r2SCAN run on BaSr3Ti4O12 in No. 107, (100) surface plane, outermost layer BaSr3O4, subsurface Ti4O8, from the bulk band edges finished: ionization energy = 3.53 eV